rev-vdW-DF2 gives cyclo[C(CH₃)CH₂CH₂CH₂CH]* → cyclo[C(CH₃)CH₂CH₂CHCH]* + H* on the Si-terminated HfSi(210) surface (b < c < a setting) a r(C···H) of the scissile bond in the transition structure of 1.75 Å, a ν‡ (magnitude of the imaginary frequency, fixed slab) of 787 cm-1, a q_ads(TS), net Bader charge of -0.55 e and a change in forward activation energy on including zero-point energy of -0.18 eV.
r²SCAN+rVV10 gives cation-deficient wurtzite ZnO with 4.17% of cation sites vacant to compensate Zr on 4.17% of cation sites (stress-free, one quasi-random Zn44Zr2O48 cell) (remark: this method missed its lab check) a high-frequency relative permittivity ε_∞ perpendicular to c of 4.27 and an ε∞ (E ∥ c) of 4.34.
r2SCAN predicts that Si on C's site near the interface of SiO2 on the polar faces of 4H-SiC (model 3) (3.0 Å into the 4H-SiC from interface 2, the C face, (000-1), of 4H-SiC against SiO2, at a site bonded to 4 Si) (remark: one site in one model; shallow levels aren't counted) has a favored charge state with the Fermi energy at the 4H-SiC VBM of 1 e and a most stable charge state when E_F lies at the CBM of 4H-SiC of 0.00 e.
r²SCAN+rVV10 gives zinc blende Zn0.67Mg0.33O with Li on 4.17% of the cation sites and compensating vacancies on 2.08% of the O sites (stress-free, one quasi-random Zn30Mg16Li2O47 cell) a cell volume divided by the number of cation sites of 23.48 Å3.
ωB97M-V//ωB97X-D3(BJ) gives the gas-phase dissociation Ni(CO)2(NCMe)⁺ (rearranged) → Ni(CO)2 + MeCN⁺ (NCMe: acetonitrile) (remark: not checked against measurements; unsure, as CCSD(T) disagrees; the double hybrid and the other functionals disagree) a D(0 K) of 6.59 eV.
r²SCAN+rVV10 gives polar orthorhombic (Pca21) ZrO₂ with Ga on 3.12% of the cation sites and V on 3.12% of the cation sites (stress-free, one quasi-random Zr30GaVO64 cell, uniform polarization reversal through the tetragonal structure) a mean anion–cation relative displacement of 0.500 Å and an effective charge per anion over the polarization reversal path of -1.95 e.
rev-vdW-DF2 predicts that the reaction cyclo[CCCH2CHCCCHCH]* → CCH2CHCCCHCHC* on Ir(100) (remark: not checked against measurements) has a ΔE of reaction with adsorbates at infinite separation of -0.76 eV.
r2SCAN gives the Zn_Zr defect in ZrB₂ (zirconium boride) (P6/mmm, no. 191) (rich limits set by the pure elements or spontaneous vacancies, ignoring other compounds) (remark: not checked against measurements; may not be converged with the cell's size) a defect formation energy of dissolved Zn, Zr-rich chemical potentials, bulk Zn reference of 4.65 eV and a defect formation energy of dissolved Zn, B-rich chemical potentials, bulk Zn reference of 1.45 eV.
B3LYP-D4/C-PCM predicts that the fourth intermediate in the aqueous cleavage of the Si-N bond of Si(OSiH3)(NH2)2-NHSiH3 (a cluster model of silicon oxynitride) by HF2⁻ with NH4⁺ (3 further explicit waters, etchant at 1 mol/L, its parts already together, associative path; at this point: adduct) has a r(Si–N_leaving) of 1.956 Å.
B3LYP-D4/C-PCM gives the first transition state in the aqueous cleavage of the Si-Si bond of Si(OH)2-Si on an edge of a ten-atom cage cut from silicon and capped with H, as on a (100) face (a cluster model of silicon) by water (helped by NH3) (3 further explicit waters, etchant at 1 mol/L, associative path; at this point: Si-O forms and H transfer) a r(Si–Si_leaving) of 2.380 Å, an imaginary frequency (absolute value) of 707 cm-1, a silicon–oxygen separation along the forming bond of 1.904 Å and an angle between the forming bond and the leaving-group bond of 89 degrees.
r2SCAN gives the Hᵢ–Zr_Al complex in wurtzite AlN (P6₃mc, no. 186) (charge 0, Cs symmetry, local vibrational mode: the 3rd highest of 3) a deuterium isotopic shift Δν in the harmonic approximation (D substituted for the defect H) of -337.4 cm-1 and a H/D wavenumber ratio in the harmonic approximation on deuteration of the defect of 1.357.
r²SCAN on HSE06 geometries gives Mo on Zn's site in wurtzite ZnO (P63mc) (charge +3, spin 1/2, about Cs symmetry, nucleus: O with 1 Mo at 1.86 Å and 3 Zn at 2.10 to 2.20 Å, 1.86 Å from the atom with the most spin, mean of 2 alike) a ¹⁷O C_Q of 2.64 MHz and a spin density integrated over the atom's Voronoi cell of 0.051 electrons.
PBE0-D3(BJ)/SMD//B3LYP-D4 gives the aqueous oxidation of the Si-H bond of Si(CH3)3-H (a cluster model of hydrogen-rich SiC or SiCO) by H2O2 (3 further explicit waters, etchant at 1 mol/L, one-step oxidation) (remark: this method missed its lab check; the change with temperature is unreliable; B3LYP-D4 and ωB97M-V disagree, so the saddle may be misplaced) a per-bond log10 TST rate (rate in s⁻¹) for 1 M etchant at T = 80 °C of -7.7.
optB86b-vdW on r²SCAN geometries predicts that the Cr_Al defect in Ti₂AlN (titanium aluminum nitride) (P6₃/mmc, no. 194) (remark: not checked against measurements) has a dissolution energy of Cr with elemental bulk Cr and Al as reference states of 1.81 eV.
r2SCAN gives an ordered alloy with Os substituting for 1 of 16 Cu atoms in Cu (Fm3̄m, no. 225) (neutral Cu15Os cell of symmetry Im-3m, in tension along [110], other stresses relaxed) (remark: run without spin, though a magnetic state lies lower at the highest stress) an ε_trans along [001] at ε_axial = +1% of -0.9 %, an ε_trans along [001] at ε_axial = +2.5% of -2.3 %, an ε_trans along [001] at ε_axial = +5% of -4.8 %, an ε_trans along [001] at ε_axial = +6.2% of -6.3 %, an ε_trans along [001] at ε_axial = +6.7% of -6.9 % and an ε_trans along [001] at ε_axial = +7.5% of -7.9 %.
transition-state theory with Eckart tunneling on r²SCAN-D4//ωB97X-D3(BJ) gives the metathesis reaction SiHCl₃ + GeH₄ → SiH₂Cl₂ + GeH₃Cl in the gas phase (remark: not checked against measurements) a log10 of the high-pressure-limit rate constant (cm³ molecule⁻¹ s⁻¹) at 100 °C of -39.7, a log10 of the high-pressure-limit rate constant (cm³ molecule⁻¹ s⁻¹) at 200 °C of -34.0, a log10 of the high-pressure-limit rate constant (cm³ molecule⁻¹ s⁻¹) at 300 °C of -30.3 and a log10 of the high-pressure-limit rate constant (cm³ molecule⁻¹ s⁻¹) at 400 °C of -27.7.
PBEsol with a finer k-mesh on r²SCAN+rVV10 geometries gives a shorted capacitor of wurtzite Al0.67Sc0.33N (0001) between Ti-ended TiN(111) electrodes (8 cation planes thick, ordered alloy with zigzag chains of the rarer cation, rock-salt TiN strained to fit the film, single domain, with Al in place of the metal of the electrode's first plane at its top interface, polarized away from the top interface) (remark: the same calculation in HSE06 missed its lab check; the electrode is strained by up to 5.6%; an interface reacted) an electron SBH at the interface on the tail side of the polarization vector of 0.37 eV, an electron barrier Φ_e at the interface with positive bound polarization charge of 1.45 eV, a Schottky barrier for holes Φ_Bp (P away from the contact) of 2.44 eV and a hole barrier height for polarization directed toward the interface of 1.36 eV.
r2SCAN gives RuSi (ruthenium silicide) (Pm3̄m, no. 221) (under a constant hydrostatic tension of 2 GPa, in tension along [111], other stresses relaxed, stress and strain counted from the hydrostatic state) (remark: not checked against measurements; in r2SCAN an instability sets in before the peak) an ideal tensile strength (first maximum of the true stress) of 20.3 GPa and a critical engineering strain ε_c at peak tensile stress of 22.5 %.
r²SCAN ΔSCF on r²SCAN+rVV10 geometries gives a Cl atom (bonded to Ta) of intact adsorbed TaCl5 on bare W(110) surface (coverage 0.88 per nm²) (remark: its lab check passed, but had no case like this; partly dissociated, with a bond stretched by over 18%; at best metastable, as a reacted form is lower; a charge-transfer final state, so the main line may lie higher) a Cl 2p3/2 BE (vs. E_F, one-point calibration to experiment) of 198.27 eV.
RPBE predicts that substitutional O on the N site at the Σ5 (210)/[001] STGB of rock-salt TiN (one solute atom per 0.80 nm²) (remark: not checked against measurements) has a solute segregation energy to the energetically preferred site from a substitutional site in bulk TiN (negative if bound) of -0.31 eV.
PBEsol on HSE06 geometries gives the Vac_O–P_Si complex in hafnon (HfO₄Si) (charge 0, spin 1/2, about Cs symmetry, nucleus: Si with 4 O at 1.62 to 1.63 Å, 3.59 Å from the atom with the most spin) (remark: this charge is never the stable one) a spin density integrated over the atom's Voronoi cell of 0.010 electrons.
transition-state theory on RPBE//r²SCAN+rVV10 gives the reaction GeH3SiH3(g) → GeH3* + SiH3* (dissociative adsorption) at two bonded surface atoms (bare Ge and bare Ge) on H/Ge(110) surface, H-covered everywhere but the reaction site (1.36 nm² cell) (remark: r2SCAN+rVV10 missed its lab check on barriers; a lower path may exist) a decadic logarithm of the rate per available site in 1/s, from the gas phase over the barrier, at 1 Torr and 300 °C of -7.4, a decadic logarithm of the rate per available site in 1/s, from the gas phase over the barrier, at 1 Torr and 400 °C of -6.1 and a decadic logarithm of the rate per available site in 1/s, from the gas phase over the barrier, at 1 Torr and 500 °C of -5.1.
r²SCAN+rVV10 gives an N atom (in C6H19AlN3; bonded to 2 C and Al) of reacted Al(NMe2)3 (turned into C6H19AlN3 (with H from the slab, on Hf and O)) on amorphous HfO₂ with a surface OH density of 6.7 nm⁻² (coverage 0.84 per nm²) (remark: one small patch, and a learned potential made the glass; other products may be lower) an interatomic distance between bonded N and C atoms of 1.44 Å, an interatomic distance between bonded N and Al atoms of 1.79 Å and a Δz above the uppermost heavy atom of the adsorbate-free surface of 3.0 Å.
HSE06 ΔSCF on r²SCAN+rVV10 geometries predicts that an O atom (in OH; bonded to H, and to As of the surface; donating an H bond to O) of reacted H2O2 (split into OH (on As) and OH (on Ga)) on bare In0.5Ga0.5As(110) (coverage 0.69 per nm²) (remark: its lab check passed, but had no case like this; the alloy is an ordered stand-in; other products may be lower) has an O 1s BE (vs. E_vac of the adsorbate-free surface, one-point calibration to experiment) of 535.55 eV.
HSE06 ΔSCF on HSE06+D3(BJ) geometries predicts that a Hf atom (bonded to 6 O at 1.97 to 2.25 Å and 1 F at 2.13 Å; bonded to the added F; 2.3 Å into the amorphous HfO2 from the interface) at an O dangling bond (backed by two Hf) with F in place of the O (charge 0; 1.4 Å into the amorphous HfO2 from the interface) in a stack of non-crystalline HfO₂ on top of a single WSe₂ monolayer (remark: atoms' shifts narrowly missed their lab check; one small model of the interface; the frozen core made Hf's shifts 21% too large in test molecules) has a Hf 4f binding energy shift relative to the average inside the defect-free amorphous HfO₂ of 0.22 eV.
RPBE predicts that one argon atom captured by a single vacancy in Co (Fm3̄m, no. 225) (ferromagnetic, Ar next to 12 Co, including the vacancy's formation, Ar taken from Ar gas) (remark: not checked against measurements) has a heat of solution without zero-point correction of 7.77 eV and a solution energy E_sol including zero-point energy of 7.79 eV.
r²SCAN with semicore states predicts that a Ga atom (bonded to 4 O at 1.83 to 1.86 Å) (the higher in coupling of 2 such) in amorphous gallium-zinc oxide (1:1 Ga:Zn) (defect-free, quenched sample 6) (remark: such values missed their lab check; a learned potential made the glass) has a C_Q (e²qQ/h) of ⁷¹Ga of -9.5 MHz.
harmonic transition-state theory on rev-vdW-DF2 predicts that the surface reaction SiH₃CH₃(a) → SiH₂CH₃(a) + H(a) on the Si termination of NiSi₂(111) in the presence of 15.6 preadsorbed Si atoms per nm² (1.15 nm² cell) (remark: this method missed its lab check on clean surfaces' barriers) has a base-10 logarithm of the forward reaction rate constant in s⁻¹ at 200 °C of 3.8, a base-10 logarithm of the forward reaction rate constant in s⁻¹ at 300 °C of 5.1, a base-10 logarithm of the forward reaction rate constant in s⁻¹ at 400 °C of 6.1 and a log10 of the reaction probability per gas-surface collision at 300 °C of -7.6.
r²SCAN+rVV10 predicts that the etch step *ZrF4 + HCl(g) → *ZrF4-Cl + H (on 1 O), where Cl is shared with Zr (HCl splitting its H-Cl bond) on fluorinated monoclinic-phase ZrO₂(1̄11), surface F density 18.0 nm⁻² (at a site with one Zr that starts bonded to O at 1.97, O at 1.99, O at 2.24, F at 2.02, F at 2.07, F at 2.16 and F at 2.36 Å, 1.33 nm² cell) (remark: the saddle may be that of another motion; the surface is metastable, as it has a lower form) has a calculated gap between the highest occupied and lowest unoccupied levels of the thin slab at the TS, including surface states of 3.61 eV.
r²SCAN on r²SCAN+rVV10 geometries predicts that a free-standing (101) film of 8 cation layers cut from polar orthorhombic (Pca21) Hf0.5Zr0.5O2 (polar axis c, Hf and Zr in alternate planes, bare) (remark: not checked against measurements; it may have no barrier to the lower form; only metastable) has an electron potential energy in vacuum outside the positive polar surface minus that outside the negative one of -2.13 eV.
r²SCAN ΔSCF on r²SCAN+rVV10 geometries predicts that a Cl atom (bonded to Hf, and to In of the surface) of intact adsorbed HfCl4 on clean bixbyite In₂O₃(111) surface (coverage 0.56 per nm²) (remark: not checked against measurements; partly dissociated, with a bond stretched by over 18%; at best metastable, as a reacted form is lower) has a ΔBE(Cl 2p3/2) vs. Cl bonded to Hf in HfCl₄(g) of -2.39 eV, an initial-state contribution to the chlorine 2p3/2 chemical shift from chlorine bonded to hafnium in HfCl₄ vapour of -0.80 eV and a final-state effect on the Cl 2p3/2 core-electron binding energy shift from Cl bonded to Hf in gaseous HfCl₄ of -1.59 eV.
PBEsol gives Ce-doped m-HfO₂ (P21/c), 12.5 cat% Ce (clamped to the polar phase's (111) plane at 0% biaxial strain, in its own lowest orientation, one quasi-random Hf28Ce4O64 cell) (remark: not checked against measurements; the monoclinic phase is strongly distorted) an energy above the polar Pca2_1 film of 36.1 meV per formula unit.